Calculated properties

amorphous Si3N4 with 4.3 NH2 and 4.3 NH per nm², carrying the product of N-H* + Ru(EtCp)(dmpd) → N-Ru(EtCp)* + Hdmpd, reaction Ru(EtCp)* + H2 → RuH(EtCp)* + H* (with that H on an atom that held the fragment), 1.16 nm² supercell / r2SCAN+rVV10 (remark: not checked against measurements; its edge-sharing tetrahedra may be unusually reactive; one patch of a glass that a learned potential made; the precursor's own reaction is doubtful; the reference surface relaxed to a lower form; the slab has a lower form) / reaction energy from the separated reactants to the adsorbed products: -0.35 eV
the reaction CH3N(CH2)CH2* → CH3N(CH)CH2* + H* on Mo(110) / r2SCAN+rVV10//rev-vdW-DF2 (remark: not checked against measurements) / reaction energy with each species adsorbed separately: -0.43 eV
the reaction CH2CCHCH* → CHCHCCH* + H* on Rh(111) / r2SCAN+rVV10//rev-vdW-DF2 (remark: not checked against measurements; the slab's lower magnetic state isn't used) / reaction energy with each species adsorbed separately: -0.08 eV
elementary step RuH(PF₂)(PF₃)* + * → RuH(PF₂)* + PF₃* on Ru(0001) / optB88-vdW//rev-vdW-DF2 (remark: this method puts whole depositions too far uphill) / reaction energy with each species adsorbed separately: -0.16 eV
OH-terminated amorphous SiO₂ (4.1 OH/nm²), reaction O-H* + (O)2WF4* → (O)3WF3* + HF (later ligand exchange; following O-H* + WF6 → O-WF5* + HF and then O-H* + O-WF5* → (O)2WF4* + HF; the grafted W is bonded to two O of the surface), 1.45 nm² surface cell / ωB97M-V//r2SCAN+rVV10 (remark: not checked against measurements; may be largely strain; one patch of a glass that a learned potential made) / reaction energy ΔEr to the isolated products: 1.08 eV / reaction energy to the adsorbed products, before desorption: 1.92 eV
AlH₂Cl* → AlH₂* + Cl* on Al/Ir-terminated IrAl(110) / rev-vdW-DF2 (remark: this method puts whole depositions too far uphill; a bond is so stretched that an adsorbate may be little more than its pieces) / reaction energy with each species adsorbed separately: 0.83 eV
*CH₂CHCHO + *O → *CHCHCHO + *OH on Cu(111) / optB88-vdW//rev-vdW-DF2 (remark: not checked against measurements) / reaction energy with each species adsorbed separately: 0.00 eV
BF₃(a) → BF₂(a) + F(a) on the W(110) facet / rev-vdW-DF2 (remark: not checked against measurements) / reaction energy with each species adsorbed separately: 0.15 eV
a-HfO₂ with a surface OH coverage of 6.7 per nm², reaction O-H* + HfCp(NMe2)3 → O-Hf(C5H5)(NMe2)2* + HNMe2 (HfCp(NMe2)3 = (cyclopentadienyl)tris(dimethylamido)hafnium) at a full inhibitor layer of butylamine (bound by BuNH2 + OH* → C4H10N* + H2O; 4.2 per nm²), less one molecule per cell,, 1.19 nm² supercell / HSE06-D3(BJ)//r2SCAN+rVV10 (remark: not checked against measurements; a surface atom is drawn up, over an unknown barrier; one patch of a glass that a learned potential made; the separated products may be too high) / reaction energy from the separated reactants to the separated products: -0.06 eV
Mo(NH₃)F₃* dissociation to Mo(NH₂)F₃* and H* on the Mo/N termination of β-Mo₂N(001) / RPBE//rev-vdW-DF2 (remark: this method puts whole depositions too far uphill) / reaction energy with each species adsorbed separately: -0.74 eV